First-principles data

Compound, Symmetry, System, Theory, Remark, Result
amorphous indium gallium zinc oxide with an atomic ratio of In:Ga:Zn = 1:2:1, -, "O atom (bonded to 1 Ga and 2 Zn; 3.43 Å from the defect) at an O vacancy (charge 0; the missing O was bonded to 1 Ga and 3 Zn; nearest metals Zn at 1.5 Å, Zn at 1.6 Å, Zn at 1.6 Å, Ga at 2.7 Å and In at 3.5 Å)", HSE06 on r²SCAN geometries, such values missed their lab check; a learned potential made the glass, ¹⁷O QCC (C_Q) 3.56 MHz
F on O's site in amorphous In-Ga-Zn oxide (In:Ga:Zn = 2:1:2), -, "at an O site originally bonded to Zn at 1.93 Å, Zn at 1.93 Å, In at 2.16 Å, In at 2.22 Å", DD-PBE0, a learned potential made the glass; not checked against measurements; one site in one model; includes a lasting rearrangement of the glass, transition level ε(+1/-1) measured down from the CBM -0.56 eV
"Ga-substituted CaTiO3 perovskite (2 Ga replacing Ti, 1 O vacancy, 8-f.u. cell)", -, "unstressed, most stable arrangement identified, Pm space group", r²SCAN+rVV10, not checked against measurements, max. O displacement from ideal site 0.55 Å
amorphous InGaZnO4 of low density (4.75 g/cm³), -, "Ga atom (neighbours O at 1.79, 1.82, 1.83 and 1.96 Å; nearest metal Zn at 3.17 Å; 2.59 Å from the defect) at interstitial H (charge +1; as a hydroxyl; nearest metals Zn at 2.5 Å, In at 2.6 Å, Ga at 2.6 Å, Zn at 2.6 Å and Zn at 2.8 Å)", DFT (r2SCAN), "not checked against measurements; a learned potential made the glass; includes a lasting rearrangement of the glass; without the cell's charged background, about 0.2 eV higher per unit of positive charge; with the core hole its sign may differ", "initial-state Ga 1s core-level shift (CLS) from the mean Ga binding energy in the defect-free film -0.08 eV; initial-state contribution to the Ga 1s binding energy shift, referenced to the same atom with no defect present -0.34 eV"
gas-phase dissociative electron attachment e⁻ + MoO2EtCl → MoO2Cl⁻ + C2H5, -, -, ωB97M-V//ωB97X-D3(BJ), not checked against measurements; a ground state's spin is unsure, reaction threshold energy from thermochemistry at 0 K 0.22 eV
Cu(100) + 23.7 O/nm² (adsorbed on the bare surface), -, surface area of 1.01 nm² per cell, RPBE//r²SCAN+rVV10, "a rebuilt layer, which a real surface needn't reach; its electronic state is in doubt; r2SCAN+rVV10 missed its lab check on level shifts; r2SCAN+rVV10's magnetism here may be an artefact", E_vac − EF 5.38 eV; work function change upon surface modification 1.04 eV
"MoO2Cl2 adsorbed on aminated monoclinic HfO2(001), with 3.8 bridging NH2 and 3.8 bridging OH per nm²", -, "coverage 0.95 per nm², intact", r²SCAN+rVV10, "the surface is metastable, as it has a lower form", net Bader charge of the adsorbate -0.25 e; adsorption-induced vacuum level shift 1.23 eV
gaseous ZrBr3⁻, -, anion of: zirconium tribromide, ωB97M-V//ωB97X-D3(BJ), a ground state's spin is unsure, spin multiplicity of the ground state 3
"hydroxylated α-cristobalite SiO2(101) (single silanols, 4.9 OH/nm²)", -, "Ru atom (in a molecule with no bond to the surface; bonded to 10 C) of intact adsorbed (2,4-dimethylpentadienyl)(ethylcyclopentadienyl)ruthenium, surface concentration Γ = 0.61 nm⁻²", r²SCAN on r²SCAN+rVV10 geometries, -, initial-state Bader charge of Ru (no core hole) 0.61 e; q_Bader(Ru) with the core hole (hole charge included) 0.34 e; extra electrons in the adsorbate's Bader volumes with the core hole relative to the ground state (overestimate of charge transfer) 0.07
β-Si3N4(0001) terminated with 6.0 NH2 and 6.0 NH groups per nm², -, "reaction N-SiH2Cl* + NH2 → N-SiHCl* + NH3 (hydrogen abstraction by a radical; following N-H* + SiH2Cl2 → N-SiH2Cl* + HCl; the grafted Si is bonded to one NH of the surface), in-plane supercell area of 1.50 nm²", rev-vdW-DF2//r²SCAN+rVV10, not checked against measurements, "activation energy Ea measured from the adsorbed state -0.03 eV; transition state energy ETS referenced to the non-interacting reactants -0.27 eV; reverse barrier from the adsorbed products 0.91 eV; overall Ea (max. rise from any state to a later state, incl. desorption) 0.22 eV"
amorphous indium zinc oxide with an atomic In:Zn ratio of 5:1, -, "In atom (bonded to 6 O at 2.11 to 2.50 Å), quenched, defect-free, sample ID 2", HSE06 on r²SCAN geometries, "such values missed their lab check, which had only other elements; a learned potential made the glass; the sign means little, as η is near 1", ¹¹⁵In C_Q -291 MHz
"H_i near the SiO2/Si0.75Ge0.25(001) interface, Si0.75Ge0.25 coherently strained to Si", -, "depth 3.9 Å in Si0.75Ge0.25 (interface 2), 2-fold Si coordination for q = +1, 1-fold for q = -1", hybrid DFT (HSE06), one site in one model; shallow levels aren't counted, "stable defect charge at EF − EV = 0, with EV that of Si0.75Ge0.25 1 e; stable defect charge state at EF = EC of Si0.75Ge0.25 -1 e"
metal-insulator-metal structure with Ru(0001) electrodes and an amorphous HfO2 dielectric, -, O atom (bonded to 3 Hf at 2.01 to 2.14 Å; 5.0 Å into the amorphous HfO2 from the electrode's outer plane) in a stack, LAK ΔSCF on r²SCAN geometries, "atoms' shifts narrowly missed their lab check; one small model of the interface; the stack has a lower, rebuilt form; the oxide's binding energies are probably too high", BE(O 1s) from the Fermi level after calibration against a single measured line 530.32 eV
tetragonal P42/nmc ZrO2 with La substituting 6.25% of the cation sites and charge-compensating vacancies on 1.56% of the O sites, -, "epitaxially strained to the (111) plane of the polar phase at -2% biaxial strain, in its own lowest-energy orientation, single Zr30La2O63 SQS", DFT (LDA), the same calculation in r2SCAN+rVV10 missed its lab check; functionals disagree widely, "tr(ε^S)/3 (static, relative) 78.7; static κ normal to the film at fixed strain, fourfold axis about 55° off the film normal 102.0; lowest principal clamped static permittivity ε^S 29.0; median principal value of the static relative permittivity tensor, constant strain 72.9; largest principal static εr at constant strain 134.1"
the reaction C2H6* → C2H5* + H* on Si-terminated C49-TiSi2(021) (axes a < c < b), -, -, optB88-vdW//rev-vdW-DF2, the same calculation in rev-vdW-DF2 missed its lab check, "activation barrier relative to the adsorbed reactant 1.57 eV; apparent activation barrier, referenced to the gas-phase reactant 1.32 eV"
otherwise H-covered Si(110), -, "reaction AlCl3(g) → AlCl2* + Cl* (dissociative adsorption) at two bonded surface atoms (bare Si and bare Si), 1.25 nm² cell", r²SCAN+rVV10, the saddle covers only a later part of the step, "ΔZPE‡ from the initial state of the path -0.01 eV; ZPE correction to the transition state energy, referenced to the separated reactants 0.04 eV"
clean (100)-oriented TiN surface, -, "bis(ethylcyclopentadienyl)ruthenium adsorbed on a full inhibitor layer of trimethoxy(phenyl)silane (bound by SiPh(OMe)3 → SiC8H11O2* + CH3O*; 1.1 per nm²), 1.78 nm² surface unit cell, gas-phase pressure of 10 Pa", transition-state theory on optB88-vdW//r²SCAN+rVV10, not checked against measurements; with estimated vibrations, "log10 of the equilibrium fractional coverage by the intact molecule at 250 °C, ignoring reactions -3.8"
"clean (010) face of orthorhombic NiSi (Pnma, shortest axis b)", -, "C atom (bonded to H, 2 C and Mg; one of 5 alike) of intact adsorbed MgCp2, surface concentration Γ = 0.89 nm⁻²", PBEsol ΔSCF on r²SCAN+rVV10 geometries, "its lab check passed, but had no case like this; the thin slab distorts; the surface is metastable, as it has a lower form; partly dissociated, with a bond stretched by over 18%; at best metastable, as a reacted form is lower; a charge-transfer final state, so the main line may lie higher", C 1s core-electron binding energy (CEBE) from EF on a scale anchored to one measured line 284.42 eV
alpha-PbO2-type polymorph of TiO2 with 1 magnesium and 2 tantalum co-substituted for titanium in every 16 formula units, -, "stress-free, lowest-energy arrangement identified", r²SCAN+rVV10, this method missed its lab check; the rutile cell can't hold a distortion that may lower it; these methods wrongly put other TiO2 phases below rutile; the α-PbO2-type cell's phonons weren't tested, energy relative to rutile -23.9 meV per formula unit
"Hf(OtBu)4 adsorbed on hydroxylated monoclinic ZrO2(-111), with 4.5 bridging OH per nm²", -, molecularly adsorbed at 0.56 per nm², RPBE-D3//r²SCAN+rVV10, not checked against measurements; a bond of the surface opens, "energy of adsorption, negative when adsorption is favorable -2.05 eV"
(2×1) Ge(100) with one hydrogen atom chemisorbed on each atom of the surface dimers, -, "etch step (*Ge)2(*GeH)GeH + HCl(g) → (*Ge)(*GeH)GeHCl + *GeH (HCl breaking the Ge-Ge back bond), simulation cell of 1.28 nm²", RPBE//r²SCAN+rVV10, not checked against measurements, adsorption energy E_ads before reaction (negative = exothermic) 0.15 eV; reaction energy ΔEr (product relative to isolated reactants) 0.54 eV
ZrCo6Ge6, P6/mmm, r2SCAN structure, DFT-PBEsol, -, Sharvin conductance per unit area through the (0001) plane 0.746 ×10¹⁵ S/m²; Sharvin conductance per unit area through the (10-10) plane 0.299 ×10¹⁵ S/m²; Sharvin conductance per unit area through the (11-20) plane 0.303 ×10¹⁵ S/m²; Sharvin conductance per unit area through the (10-11) plane 0.448 ×10¹⁵ S/m²
the gas-phase reaction MoOCl4 → MoCl4 + O, -, -, PBE0-D3(BJ), -, initial-state Mo-O bond length for the ligand that is lost 1.633 Å; total WMBO to the leaving ligand 2.02; relaxed force constant of the dissociating bond 952 N/m; sum of Bader atomic charges over the leaving ligand in the reactant -0.65 e; electronic dissociation energy to frozen fragments 639 kJ/mol
Y3Pd2, R-3, r2SCAN structure, HSE06 + Boltzmann transport with a constant mean free path, "the same calculation in r2SCAN missed its lab check; a lower, magnetic state may exist", "ordinary Hall coefficient R0 at 295 K in a weak field parallel to a (negative for electron-like carriers) -0.286 ×10⁻¹⁰ m³/C; low-field ordinary RH (295 K, H ∥ c) -1.58 ×10⁻¹⁰ m³/C; low-field ordinary Hall constant at 295 K, averaged over field directions (positive if hole-like) -0.717 ×10⁻¹⁰ m³/C"
the reaction HI* → H* + I* on Mo(321), -, -, r²SCAN+rVV10//rev-vdW-DF2, not checked against measurements, ΔrE for separately adsorbed species -2.75 eV
amorphous Al2O3/amorphous InGaZnO4 heterostructure, -, Ga atom (bonded to 3 O at 1.78 to 1.95 Å and 1 N at 1.93 Å; bonded to the added N; 4.1 Å into the amorphous InGaZnO4 from the interface) at an O vacancy with added N (charge +2; spin moment 1 μB; 2.6 Å into the amorphous InGaZnO4 from the interface) in a stack, hybrid DFT (HSE06), one small model of the interface; includes a wider rearrangement of the stack; atoms move off their sites, IAO atomic charge of gallium in the electronic ground state 0.99 e
aqueous Si-O scission with HF as the etching species (Si(OH)3-OSiH3 cluster for SiO2), -, "no further explicit waters, etchant at 1 mol/L, an alternative to the lowest path found, associative path", LC-ωPBE-D3(BJ)/SMD//B3LYP-D4, this method missed its lab check, Δ‡G at 25 °C (greatest increase from the reactants or any preceding local minimum) 97.9 kJ/mol
HfO2 (polar orthorhombic Pca2₁) doped with Sr on 9.38% of the cation sublattice and charge-balanced by vacancies on 4.69% of O sites, -, "σ = 0, single SQS configuration, Hf29Sr3O61", hybrid DFT (HSE06), not checked against measurements; the polar phase is strongly distorted, ε∞ (mean) 4.24
substrate-free film of 6 cation layers cut parallel to (100) from crystalline TiO2 of the α-PbO2 structure type (Pbcn), -, "indices in the a, b, c = 4.5, 5.5, 4.9 Å setting, adsorbate-free", r²SCAN+rVV10, not checked against measurements, average bond length of 2-fold coordinated surface O 1.82 Å; average Bader charge of 2-fold coordinated surface O -1.04 e; average bond length of 3-fold coordinated surface O 1.96 Å; average Bader charge of 3-fold coordinated surface O -1.19 e
B in fcc Rh (at the Σ3 (112)[1-10] STGB), -, "interstitial solute, areal density 2.83 nm⁻²", PBEsol + Landauer transport, the same calculation in r2SCAN missed its lab check on pure metals' clean boundaries; may not be converged, "ΔγGB (specific resistance change from the clean GB) -0.016 fΩ m²; area-normalized resistance 0.369 fΩ m²; ⟨R⟩, average electron reflection probability 45.9 %; ballistic Landauer conductance per unit area 1.243 ×10¹⁵ S/m²"
gas-phase dissociation tBu-amd⁻ → (CH3)3CNCNC(CH3)3⁻ (as loosely held pieces) + CH3, -, "parent molecule: the neutral radical of the N,N'-di-tert-butylacetamidinato ligand", ωB97M-V//ωB97X-D3(BJ), not checked against measurements, dissociation energy at 0 K 2.90 eV
"single Li atom on Se-deficient freestanding monolayer 1H-MoSe2, one Se atom removed from the top surface", -, -, r²SCAN+rVV10, not checked against measurements; the top is a crossing of two electronic states, "crossing barrier from the upper face to the lower face, with the landed adatom as initial state 3.65 eV; Eb(bottom→top) through the sheet, referenced to the landing site 3.34 eV"